Simulation summary

compound & space group & case & functional & remark & result \\
\hline
amorphous SiO2 with 4.1 OH per nm² & - & reaction [C11H19O2]* + Mo(CO)6 → [C11H19O2]Mo(CO)5* + CO at a full inhibitor layer of 2,2,6,6-tetramethyl-3,5-heptanedione (enol) (bound by Hthd + OH* → C11H19O2* + H2O; 1.4 per nm²), 1.45 nm² cell & ωB97M-V//r²SCAN+rVV10 & not checked against measurements; an unconfirmed saddle; one patch of a glass that a learned potential made; the reference layer relaxed to a lower form; the slab has a lower form & ΔETS (vs. separated reactants) 1.40 eV; reaction barrier from the adsorbed state 2.04 eV \\
amorphous oxide with a metal composition of In:Ga:Zn = 2:1:1 & - & Zn atom (bonded to 4 O; 3.49 Å from the defect) at an O vacancy holding one H (charge +1; as H on metal; the missing O was bonded to 2 In and 2 Zn; nearest metals Zn at 1.8 Å, Zn at 2.0 Å, In at 2.3 Å, In at 2.6 Å and Ga at 3.4 Å) & r²SCAN & not checked against measurements; a learned potential made the glass; without the cell's charged background, about 0.2 eV higher per unit of positive charge; with the core hole its sign may differ & initial-state Zn 1s binding energy relative to the average for zinc in the defect-free film -0.27 eV; initial-state contribution to the Zn 1s binding energy shift, referenced to the same atom with no defect present -0.01 eV \\
bare Mo(110) & - & adsorbed product of the step Ta(NMe2)5 → Ta(NMe2)4* + NMe2*, coverage 0.89 per nm² & r²SCAN on r²SCAN+rVV10 geometries & the product may have lower forms & work function Φ of the adsorbate/substrate system 2.62 eV \\
gaseous BHBr2 & - & - & ωB97X-D3(BJ) & - & μ_tot 0.44 D \\
initially bare Si0.5Ge0.5(100), with buckled dimers (p(2×2)), after adsorbing 4.9 Br per nm² & - & reaction HBr(g) → Br(surface) + 1/2 H2(g), in-plane supercell area: 1.23 nm2 & r²SCAN+rVV10 & this method missed its lab check on metals; one random arrangement of the alloy & mean energy of reaction for building up this coverage from zero -1.69 eV \\
α-Al2O3 & R-3c & Ca on Al's site next to interstitial H, charge +2, C1 symmetry & RPBE at r²SCAN's lattice & - & H-O bond distance at the defect site 0.997 angstrom; d(H···O) from the defect H to the closest acceptor it faces 1.746 angstrom \\
the aqueous oxidation of the In-Sb bond of InCl2(H2O)-SbH2 (a cluster model of InSb) by H2O2 & - & 3 further explicit waters, etchant at 1 mol/L, multistep oxidation & ωB97M-V/SMD//B3LYP-D4 & this method missed its lab check; the vibrations don't confirm a saddle; includes the metal's uptake of water; the metal may hold too few waters & E_elec(TS3, In–Sb cleavage) − ΣE_elec(isolated reactants) -308.5 kJ mol⁻¹ \\
cleavage by aqueous H3PO4 of the Si-O bond of the Si(OH)2-O unit in cyclic Si(OH)2O(SiH2O)2 (a model cluster for strained SiO2) & - & associative attack at 1 molar etchant, with 3 more water molecules included explicitly & ωB97M-V/SMD//B3LYP-D4 & this method missed its lab check & free energy of the pre-reaction complex with respect to the isolated reactants at 25 °C 20.0 kJ mol⁻¹; free energy of the Si–O bond-forming transition state TS1 relative to the isolated reactants at 25 °C 68.4 kJ mol⁻¹; ΔG(INT1, adduct) at 25 °C relative to separated reactants 52.6 kJ mol⁻¹; TS2 free energy referenced to the free reactants (H-transfer step, T = 25 °C) 58.8 kJ mol⁻¹; Gibbs free energy change from the separated reactants to the second intermediate, an adduct, at 25 °C 51.4 kJ mol⁻¹; TS3 free energy relative to infinitely separated reactants (Si–O scission with 2 H transfers, T = 25 °C) 79.8 kJ mol⁻¹ \\
aqueous [Al(OH)(H2O)5]²⁺ & - & octahedral, singlet & ωB97M-V/SMD//B3LYP-D4 with no outer waters & - & Al–OH Wiberg bond index 0.60; min. Al–O(aqua) Wiberg bond order (WBO) 0.34; largest Al–O(water) Wiberg bond index 0.35 \\
one Zr atom on a perfect, vacancy-free 1T-ZrS2 ML sheet (freestanding) & - & - & HSE06+rVV10 on r²SCAN+rVV10 geometries & the same calculation in r2SCAN+rVV10 missed its lab check; may not be converged & depth of the deepest binding site below the free-atom energy (positive if bound) 5.57 eV; energy of the transition state for crossing the sheet, with the free atom as zero -3.05 eV \\
reaction of [Pt(H2O)4]²⁺ with C2O4²⁻ in water to give [Pt(C2O4)(H2O)2] and 2 H2O & - & ligand, in any protonation state: oxalate & ωB97M-V/C-PCM//B3LYP-D4 with no outer waters & the same calculation in ωB97M-V/SMD missed its lab check & decadic logarithm of the complexation constant at 25 °C 36.4 \\
Dy2O3 & Ia-3 & interstitial W & DD-RSH-CAM & a lower state may be missing; a further charge may be stable; this method missed its lab check & upper limit of the stable charge-state range 6 e; lowest stable charge state 0.00 e \\
gaseous Ru(PhEt)(dmbd) & - & name: (2,3-dimethylbutadiene)(ethylbenzene)ruthenium & B2GP-PLYP-D3(BJ)//ωB97X-D3(BJ) & not checked against measurements; the ion is at best metastable & adiabatic electron affinity EA_ad -0.76 eV; negative-ion vertical detachment energy 0.06 eV \\
non-crystalline Ga-Zn oxide of metal composition Ga:Zn = 5:1 & - & Ga atom (bonded to 5 O at 1.87 to 2.16 Å), undefected host, quenched structure no. 1 & HSE06 on r²SCAN geometries & such values missed their lab check; a learned potential made the glass & ⁷¹Ga quadrupolar coupling constant C_Q 16.3 MHz \\
an O vacancy near the interface of SiO2 on Si(110) & - & 5.5 Å into the amorphous SiO2 from interface 2, at a site bonded to 2 Si & HSE06 & one site in one model; one charge is only metastable; this method missed its lab check & +1/0 CTL with respect to the VBM of Si -1.43 eV; trap depth below the Si conduction band, +1/0 transition 2.56 eV; Fermi level above the amorphous SiO2 VBM at which charge states +1 and 0 have equal formation energy 2.16 eV; E_CBM(a-SiO2) − ε(+1/0) 5.31 eV \\
stack of α-In2Se3-type Ga2Se3 (fourfold side up), α-In2Se3-type Ga2Se3 (fourfold side up) and α-In2Se3-type Ga2Se3 (fourfold side down) (bottom to top) in AcBbA BaCcB CaAbC stacking & - & anion positions in capital letters, lowest atomic plane first & optB86b-vdW & not checked against measurements & in-plane lattice constant held at the single-layer value 3.800 angstrom \\
gas-phase reaction WF6 + NH3 → WF5(NH2) + HF & - & - & PBE0-D3(BJ) & not checked against measurements & heat of reaction at 298 K (ΔH, negative if exothermic) 40.1 kJ mol⁻¹; reaction entropy at 298 K and 1 bar 15 J/(mol K) \\
neutral Ba atom interacting with a neutral Hf atom in vacuum & - & lowest electronic state found, classical scattering, repulsive part of the potential, Hf projectile on a stationary Ba target, lab-frame energy & scalar-relativistic r²SCAN & not checked against measurements & nuclear contribution to the stopping cross section at 230 eV 658 eV Å²; nuclear contribution to the stopping cross section at 690 eV 1270 eV Å²; nuclear contribution to the stopping cross section at 2300 eV 2400 eV Å²; nuclear contribution to the stopping cross section at 6899 eV 4060 eV Å² \\
clean Ru(0001) surface & - & surface Ru atom (bonded to 9 Ru, and to C and Ru of the adsorbate; 0.1 Å above the adsorbate-free surface's top heavy atom; one of 2 alike) beside intact adsorbed RuCp2, surface coverage 0.99 nm⁻² & r²SCAN on r²SCAN+rVV10 geometries & partly dissociated, with a bond stretched by over 18%; at best metastable, as a reacted form is lower & atoms-in-molecules (AIM) charge on Ru in the ground state 0.07 e; Bader charge on core-ionised Ru, counting the hole's positive charge -0.23 e \\
the reaction SiHBr* → SiBr* + H* on Si/Ti-terminated C54-TiSi2(131) (axes a < b < c) & - & - & harmonic transition-state theory on rev-vdW-DF2 & this method missed its lab check on barriers; further bonds break past the saddle & 200 °C forward rate constant, log10(k/s⁻¹) 6.2; 300 °C forward rate constant, log10(k/s⁻¹) 7.6; 400 °C forward rate constant, log10(k/s⁻¹) 8.5 \\
vacuum-separated Hf0.5Zr0.5O2 (101) slab containing 6 cation planes and constructed from the tetragonal structure (space group P42/nmc) & - & orientation given for a 3.6 Å × 3.6 Å × 5.2 Å cell, alternating hafnium and zirconium planes, 1×2 lateral cell, bare surfaces & r²SCAN+rVV10 & not checked against measurements & mean nearest-neighbor cation–anion distance in cation layer 1 from the face with higher E_vac 2.135 angstrom; mean nearest-neighbor cation–anion distance in cation layer 2 from the face with higher E_vac 2.152 angstrom; mean nearest-neighbor cation–anion distance in cation layer 3 from the face with higher E_vac 2.151 angstrom; mean nearest-neighbor cation–anion distance in cation layer 4 from the face with higher E_vac 2.148 angstrom; mean nearest-neighbor cation–anion distance in cation layer 5 from the face with higher E_vac 2.144 angstrom; mean nearest-neighbor cation–anion distance in cation layer 6 from the face with higher E_vac 2.129 angstrom \\
decomposition of surface-bound CH3NH2 to surface-bound CH2NH2 and hydrogen adatom on Co(0001) & - & - & rev-vdW-DF2 & this method missed its lab check & reaction barrier measured from the adsorbed reactant 0.93 eV; ETS − E(gas-phase reactant) -0.14 eV \\
one Ga atom on a perfect, vacancy-free 1T-PtSe2 ML sheet (freestanding) & - & activated state for permeation through the membrane & r²SCAN+rVV10 & - & normal distance to the central plane of the 2D layer 0.16 angstrom; Ga Bader charge 1.07 e; site-projected moment of Ga (Hirshfeld scheme) 0.02 Bohr magnetons; total spin moment of the cell 1 Bohr magnetons; shortest Ga-Pt distance 2.31 angstrom; shortest Ga-Se distance 2.44 angstrom \\
the gas-phase dissociative electron attachment e⁻ + AlH2(NiPr2) → AlH2 + NiPr2⁻ & - & - & PBE0-D3(BJ)//ωB97X-D3(BJ) & not checked against measurements & 0 K thermochemical threshold energy 3.13 eV \\
monoclinic ZrO2(-111), hydroxylated (4.5 bridging OH per nm²) & - & reaction C4H10O3P* + H2 → BuPO3H2 + H* at a full inhibitor layer of butylphosphonic acid (bound by BuPO3H2 + OH* → PC4H10O3* + H2O; 4.5 per nm²), at a gas pressure of 10 Pa, in a 1.33 nm² simulation cell & transition-state theory on rev-vdW-DF2//r²SCAN+rVV10 & r2SCAN+rVV10 missed its lab check on layers' densities and losses; an unconfirmed saddle; other bonds change too; the reference surface relaxed to a lower form; the saddle may be that of another motion; with estimated vibrations & log10 of the net rate per site in s⁻¹ at 150 °C, ignoring competing reactions -28.9; log10 of the net rate per site in s⁻¹ at 250 °C, ignoring competing reactions -22.8; log10 of the net rate per site in s⁻¹ at 350 °C, ignoring competing reactions -18.7; log10 of the net rate per site in s⁻¹ at 450 °C, ignoring competing reactions -15.7 \\
monoclinic (P21/c) HfO2 with Ca on 3.12% of the cation sites and compensating vacancies on 1.56% of the O sites & - & clamped to the polar phase's (001) plane at 0% biaxial strain, in its own lowest orientation, one quasi-random Hf31CaO63 cell & r²SCAN & not checked against measurements & ⟨ε^S⟩, static relative permittivity 17.5; static ε^S33 in the film frame, long axis along the normal and twofold axis in the plane 15.0; mean optical dielectric constant 4.51; smallest principal value of εr^S (static) 14.6; intermediate principal clamped static permittivity ε^S 18.9; ε_max^S (static, largest principal value) 19.1 \\
amorphous InGaZnO4 of low density (5.53 g/cm³) & - & hydroxyl's O at interstitial H (charge +1) & r²SCAN & such values missed their lab check; a learned potential made the glass; some sites aren't minima in HSE06; some sites include a lasting rearrangement of the glass & mean absolute nuclear quadrupole coupling constant C_Q of oxygen-17 across 32 sites 5.93 MHz; lowest absolute value of C_Q(¹⁷O) across 32 sites 3.21 MHz; max abs(C_Q) of ¹⁷O over 32 sites 7.44 MHz; variability (1 SD) in the magnitude of the ¹⁷O QCC (C_Q) across 32 sites 0.97 MHz; 5-site mean of the magnitude of C_Q = eQV_zz/h for O-17 bound to 1 Ga and 2 Zn 6.05 MHz; size of the quadrupole coupling C_Q of ¹⁷O (mean over the 4 sites where it's bonded to 2 In) 6.27 MHz \\
3C-SiC:N (F-43m, [N] = 3.0×10²¹ cm⁻³, 6.25% of C sites) & - & periodically repeated neutral dopants, lattice constants fixed at the undoped r2SCAN values, no SOC & TASK on r²SCAN geometries & the same calculation in HSE06 missed its lab check & electron optical effective mass 0.381 m_e; bare free-carrier plasmon energy 3.31 eV \\
clean W(110) surface & - & reaction C4H9* + H2O → C4H10 + OH* at a full inhibitor layer of butanethiol (bound by BuSH → C4H9* + S* + ½ H2; 2.7 per nm²), 1.48 nm² periodic slab model & RPBE//r²SCAN+rVV10 & r2SCAN+rVV10 missed its lab check on layers' densities and losses; includes a rearrangement of the surface & reaction barrier from the adsorbed state 0.92 eV \\
H-covered Ge(111) & - & reaction Cl(g) + H* → HCl(g) (abstraction by a radical) at a surface Ge atom, 1.25 nm² cell & r²SCAN+rVV10 & - & transition-state interatomic distance of the Cl–H bond made in the reaction 1.90 angstrom; transition-state interatomic distance of the Ge–H bond broken in the reaction 1.60 angstrom; lower bound on the imaginary frequency of the transition state 473 cm^-1 \\
beta-SiC & - & iron incorporated on the silicon sublattice, neutral point defects, number density 1·10²⁰ cm⁻³ & r²SCAN + T-matrix and Boltzmann transport & this method missed its lab check; may not be converged in the phonon mesh & lattice thermal conductivity at room temperature with defect scattering from the mass difference only 323 W/mK; κL (300 K, defect IFC perturbation only) 415 W/mK \\
+2 charged peroxide defect (self-trapped holes) in amorphous indium gallium zinc oxide (In:Ga:Zn = 10:1:1) & - & on atoms within a few Å of an O site at the VBM, initial bond lengths O–Ga 1.89 Å and O–In 2.10, 2.25, 2.38 Å & HSE06 & a learned potential made the glass; not checked against measurements, and a related check on crystals missed; a single hole may be bound too weakly; one site in one model; includes a lasting rearrangement of the glass & correlation energy U -0.80 eV \\